DFT results

- the reactant complex of the gas-phase reaction Ru(C2H5)Cp(CO) + Si(NH2)4 → RuH(NHSi(NH2)3)(C2H5)Cp(CO), singlet; second reactant: a molecular model of an amino group; surface modeled: silicon nitride: ωB97M-V//ωB97X-D3(BJ) (remark: not checked against measurements) H(298 K) − ΣH(free reactants, 298 K) -60.0 kJ/mol
- CH3NCH2 adsorbed on Si-terminated HfSi(210) (axes b < c < a): optB88-vdW//rev-vdW-DF2 (remark: the same calculation in rev-vdW-DF2 missed its lab check on binding energies) adsorption Gibbs free energy ΔG_ads(T, p) at T = 200 °C and p = 10 Pa, harmonic approximation -0.29 eV, adsorption Gibbs free energy ΔG_ads(T, p) at T = 300 °C and p = 10 Pa, harmonic approximation -0.01 eV, adsorption Gibbs free energy ΔG_ads(T, p) at T = 400 °C and p = 10 Pa, harmonic approximation 0.26 eV
- 6-coordinate surface site on α-AlF3(01-12), ligand transfer F* + Si(CH3)4 → CH3* + SiF(CH3)3, which hands CH3 to a top Al atom (originally bonded to 6 F), simulation cell with a 1.92 nm² cross-section parallel to the surface: ωB97M-V//r²SCAN+rVV10 (remark: r2SCAN+rVV10 missed its lab check on barriers; a lower path may exist; the product has a lower form) effective barrier including desorption, defined as the largest rise from any state to a later state 2.59 eV
- hexagonal tantalum(III) nitride (TaN) (space group #187), O at an interstitial site, p(H2O) = p(H2) = 1 bar, assuming no compound formation: PBEsol on rescaled r²SCAN geometries (remark: not checked against measurements) log₁₀ solubility of O (O/host atomic ratio) at 100 °C -40.9, log₁₀ solubility of O (O/host atomic ratio) at 400 °C -23.9, log₁₀ solubility of O (O/host atomic ratio) at 800 °C -16.0
- the reaction CH3CH(CH3)OH* → CH3CH(CH3)O* + H* on Rh(111): r²SCAN+rVV10//rev-vdW-DF2 (remark: the same calculation in rev-vdW-DF2 missed its lab check; the slab's lower magnetic state isn't used) forward barrier Ea,fwd, referenced to the adsorbed reactant 0.83 eV, Ea,app (from the gas-phase reactant) -0.20 eV
- Cl2 on non-crystalline Si3N4 with surface densities of 4.3 NH2 and 4.3 NH per nm², undissociated, 0.86 molecules/nm²: r²SCAN+rVV10 (remark: one small patch, and a learned potential made the glass; the surface is metastable, as it has a lower form) Bader net charge on the adsorbed molecule or its fragments -0.41 e, adsorption-induced vacuum level shift 0.88 eV
- TiCl4 adsorbed on hydroxylated MgO(111), with 13.1 bridging OH per nm², undissociated, 1.09 molecules/nm²: rev-vdW-DF2//r²SCAN+rVV10 (remark: not checked against measurements; a bond of the surface opens) energy of adsorption, negative when adsorption is favorable -1.72 eV
- InGaZnO4 (amorphous, low density, 5.24 g/cm³), O atom (bonded to 3 In and 1 Zn at 2.06 to 2.27 Å), quenched, defect-free, sample ID 5: LAK on r²SCAN geometries (remark: such values missed their lab check; a learned potential made the glass) ¹⁷O NMR quadrupolar coupling parameter C_Q 3.43 MHz
- acid hydrolysis of the Si–N bond in the silicon nitride cluster model Si(NH2)3-NHSiH3 by H3O⁺ in aqueous solution, 3 additional explicit water molecules, 1 M etchant, associative pathway, not the lowest path found: ωB97M-V/SMD//B3LYP-D4 (remark: this method missed its lab check; ωB97M-V's Si-N barriers are far below those from measured etch rates) ΔG‡ at 25 °C (maximum rise in G from the reactants or any prior minimum) 76.1 kJ/mol
- gaseous SiMeF3⁻, doublet, anion of: trifluoro(methyl)silane: ωB97X-D3(BJ) (remark: the ion is at best metastable) Hirshfeld partial charge on silicon 0.15 e, sum of Hirshfeld atomic charges over the CH3 ligand -0.23 e, lowest F Hirshfeld atomic charge -0.32 e, most positive stockholder (Hirshfeld) charge of any F atom -0.28 e, unpaired spin population on silicon from Hirshfeld analysis 0.69, Hirshfeld spin population ρs(CH₃) 0.07
- CCC(C)CCHCO* on Ru(10-11): rev-vdW-DF2 shortest interfacial C–Ru bond, adsorbate C to surface Ru 1.92 Å, shortest interfacial O–Ru bond, adsorbate O to surface Ru 2.17 Å, d_max(C-C) within the adsorbate 1.50 Å, internal C-H bond length of the adsorbate 1.10 Å, internal C-O bond length of the adsorbate 1.35 Å
- clean CoSi2(111) surface with Si–Co–Si trilayer termination, C atom (bonded to 3 H and N) of intact adsorbed MeNH2, θ = 0.91 nm⁻²: r²SCAN ΔSCF on r²SCAN+rVV10 geometries (remark: not checked against measurements) core-level C 1s binding-energy shift (relative to C bonded to 3 H and N in gaseous MeNH2, after adding the adsorbate-free surface's work function) -0.08 eV, initial-state part of the C 1s shift (relative to C bonded to 3 H and N in gaseous MeNH2, after adding the adsorbate-free surface's work function) 2.31 eV, final-state (screening) part of the C 1s shift (relative to C bonded to 3 H and N in gaseous MeNH2, after adding the adsorbate-free surface's work function) -2.39 eV
- bare Cu(110), etch step CH3Cl(g) → CH3 (on 2 Cu) + Cl (on 2 Cu) (CH3Cl breaking its C-Cl bond), 1.08 nm² cell: r²SCAN+rVV10 (remark: a structure isn't fully relaxed) chlorine-carbon distance in the transition-state geometry, for the bond that breaks 2.31 Å, ν_imag of the transition state (lower bound) 422 cm^-1
- bixbyite In2O3 (space group Ia-3), Si on In's site next to interstitial H, charge +2, C1 symmetry, local vibrational mode: the 4th highest of 7, mainly a stretch of O-Si: r2SCAN meta-GGA (remark: its lab check passed, but had no case like this) harmonic vibrational frequency shift on substituting ³⁰Si for the defect's ²⁸Si -9.6 cm^-1, harmonic isotopic shift on replacing ¹⁶O with ¹⁸O at a site 1.67 Å from the defect's Si -24.8 cm^-1
- tungsten at the coincidence-lattice interface of molybdenum (110) with the (0001) face of β-phase Si3N4, area per solute 1.05 nm², supercell with 15:2 surface cells, rotation angle 19.5°, in-plane strains in Si3N4 of 3.6% and 1.5%: r2SCAN meta-GGA (remark: not checked against measurements; an idealized interface, with no sites tried inside the Si3N4; may not be fully relaxed; includes a transfer of charge that parted faces wouldn't have) surface segregation energy E_seg^surf relative to substitution in bulk Mo, solute on the Si3N4 fracture surface (negative if bound) 1.89 eV
- one Ni atom on free-standing monolayer h-BN with a four-atom hole (one N and its three neighbours) whose 6 rim atoms each carry one H, where it lands: r²SCAN+rVV10 q_Bader(Ni) 0.03 e, site-projected moment of Ni (Hirshfeld scheme) 1.70 μB, total spin magnetic moment 2 μB, nearest-neighbor Ni–B distance 2.15 Å, nearest-neighbor Ni–N distance 2.22 Å
- Ta(CH3)2Cl* → Ta(CH3)Cl* + CH3* on Al-terminated Al3Ta(110): harmonic transition-state theory on rev-vdW-DF2 (remark: this method missed its lab check on barriers; the saddle is mainly another motion than the bond's breaking) log₁₀ of the forward rate constant kf (s⁻¹) at 200 °C 7.6, log₁₀ of the forward rate constant kf (s⁻¹) at 300 °C 8.7, log₁₀ of the forward rate constant kf (s⁻¹) at 400 °C 9.4, log10 kb (s⁻¹ per site, unit coverages) at 300 °C 7.7
- amorphous-state GaF3, reaction Ga* + 3 F* + 2 Hhfac(g) → Ga vacancy + GaF(hfac)2(g) + 2 HF(g) at a top Ga atom (originally bonded to 5 F), simulation cell with a 1.39 nm² cross-section parallel to the surface: ωB97M-V//r²SCAN+rVV10 (remark: r2SCAN+rVV10 missed its lab check on which materials etch; one site of one small amorphous model) overall ΔE per removed atom 1.91 eV
- gaseous Au(CO)⁻, singlet, anion of: carbonylgold: ωB97X-D3(BJ) harmonic vibrational frequency of mode 1 of 3 (ascending order) 47 cm^-1, harmonic vibrational frequency of mode 2 of 3 (ascending order) 226 cm^-1, harmonic vibrational frequency of mode 3 of 3 (ascending order) 2105 cm^-1
- Si(110) covered with hydrogen except at the reacting site, gain peak (mostly the Ge-H stretch of GeH bonded to Ge and two Si) in the infrared difference spectrum (after less before, reacting groups only, field normal to the surface, 20 cm-1 line width) of the step SiH4(g) → SiH3* + H* (at two bonded surface atoms (bare Ge and bare Ge)), cell covering 1.3 square nanometres: r²SCAN+rVV10 (remark: not checked against measurements; this method's intensities are noisy on Si and Ge, and weak ones by twofold or more; the product may have lower forms) increase in infrared intensity per cell (equivalent single line of the same height) 12 km/mol
- N(CH3)2 adlayer on Si-terminated Mo3Si(110), 1.35 nm² of surface per periodic cell: r²SCAN+rVV10//rev-vdW-DF2 (remark: not checked against measurements) average formation energy ΔE_form per adsorbed species at 0.7 adsorbates/nm², with gaseous CH4, NH3 and H2 as references 1.20 eV, average formation energy ΔE_form per adsorbed species at 1.5 adsorbates/nm², with gaseous CH4, NH3 and H2 as references 1.19 eV, average formation energy ΔE_form per adsorbed species at 2.2 adsorbates/nm², with gaseous CH4, NH3 and H2 as references 1.20 eV, average formation energy ΔE_form per adsorbed species at 3.0 adsorbates/nm², with gaseous CH4, NH3 and H2 as references 1.20 eV, average formation energy ΔE_form per adsorbed species at 3.7 adsorbates/nm², with gaseous CH4, NH3 and H2 as references 1.33 eV, average formation energy ΔE_form per adsorbed species at 4.4 adsorbates/nm², with gaseous CH4, NH3 and H2 as references 1.42 eV
- gaseous MoI4⁺, doublet, cation of: molybdenum tetraiodide: ωB97X-D3(BJ) zero-point energy correction 0.092 eV, ω_min (harmonic) 43 cm^-1, highest harmonic vibrational frequency 336 cm^-1
- TiC(001)/Rh(111) (rock-salt/fcc) heterostructure, written bottom/top, 10:15 surface unit cells matched, mismatch strain up to 1%, each crystal twisted by 4° from the previous one (close-packed rows): r2SCAN meta-GGA (remark: this method missed its lab check; an idealized interface; it has moments that may be an artifact) work of adhesion of Rh on TiC 2.93 J/m^2
- SiClN(CH3)2(ads) → N(CH3)2(ads) + SiCl(ads) on TiSi(210) (Si termination, cell axes b < c < a): optB88-vdW//rev-vdW-DF2 (remark: not checked against measurements) reaction energy E_rxn, non-interacting separate adsorbates 0.54 eV
- isolated slab with 6 metal-atom layers built from bulk ferroelectric Pca21 HfO2 in the (001) orientation, c as the polar axis, negative surface decorated with H⁺ and positive surface with OH⁻, 1 of each per 1×2 cell of area 52 Å²: one-shot HSE06 on r²SCAN+rVV10 orbitals and geometries (remark: not checked against measurements; includes the effect of the field from its faces' net charge; rough, as the bare film leaves this phase) E_ads per charge pair put on the faces of the bare film by taking up H2O (negative if favourable) 0.719 eV
- Si-terminated NiSi2(111): SiHOC(CH3)(CHC(CH3)(O))* -> SiOC(CH3)(CHC(CH3)(O))* + H*: r²SCAN+rVV10//rev-vdW-DF2 (remark: the same calculation in rev-vdW-DF2 missed its lab check) forward barrier Ea,fwd, referenced to the adsorbed reactant 0.84 eV
- SiO2/Si(001) (model 3), O vacancy (charge 0; 0.4 Å into the Si from the interface; nearest its centre are Si at 1.4 Å, Si at 1.4 Å and O at 2.4 Å) in a stack: PBEsol on HSE06 geometries (remark: atoms' shifts narrowly missed their lab check; one small model of the interface) defect-induced Si 2p BE shift without final-state effects (mean of 2 atoms 1.4 Å from the defect center) -0.04 eV, defect-induced initial-state ΔEB(O 1s) for one atom at a distance of 2.4 Å from the defect center 0.07 eV, defect-induced initial-state ΔEB(O 1s) for one atom at a distance of 2.5 Å from the defect center 0.07 eV, defect-induced initial-state ΔEB(Si 2p) for one atom at a distance of 3.0 Å from the defect center 0.09 eV, defect-induced initial-state ΔEB(O 1s) for one atom at a distance of 3.1 Å from the defect center 0.04 eV, defect-induced initial-state ΔEB(Si 2p) for one atom at a distance of 3.1 Å from the defect center 0.09 eV
- orthorhombic silicon carbodiimide nitride (Si2CN4) (space group #41), As on the C site: r2SCAN meta-GGA unpaired electron count at charge 0 1, unpaired electron count at charge -1 0.0
- (111)-oriented TiN with O on every N site of the next growth layer and H attached to one of every three such O atoms, Mo atom (in C8H27MoN4; bonded to 4 N, and to O of the surface) of reacted Mo(NMe2)4 (turned into C8H27MoN4 (with H3 from the slab, on O)), θ = 1.08 nm⁻²: PBEsol ΔSCF on r²SCAN+rVV10 geometries (remark: its lab check passed, but had no case like this; an idealized termination; its calibration, in a metal, may not carry over; other products may be lower; less sure for a transition metal in a compound) Mo 3d5/2 core-electron binding energy (CEBE) from EF on a scale anchored to one measured line 227.76 eV
- rhombohedral Bi2Te3 (space group R-3m), interstitial C, in the growth that favours it most, with chemical potentials relative to the elements of 0 eV for C: r²SCAN+rVV10 with HSE06 band edges (remark: a lower state may be missing; not checked against measurements) formation energy at the VBM for charge state -2 5.33 eV, defect formation energy E^f for a mid-gap Fermi level 4.49 eV
- sublimation 1/2 Y2(C5H4Me)4(OiPr)2(s) → YC15H21O(g), molecular crystal, space group P21/c, Z = 2 in the primitive cell: rev-vdW-DF2 (remark: this method missed its lab check on differences between like compounds; this functional's sublimation energies depend on the pseudopotentials) sublimation energy at 0 K without ZPE 198.7 kJ/mol, ΔH_sub(298 K) estimated as ΔE_static − 2RT 193.8 kJ/mol
- BHI2* on Mo(321): rev-vdW-DF2 (remark: some starts fell apart, so it may be short-lived) shortest interfacial I–Mo bond, adsorbate I to surface Mo 2.83 Å, r_max(I–B), adsorbate-internal bonds 2.15 Å, internal B-H bond length of the adsorbate 1.19 Å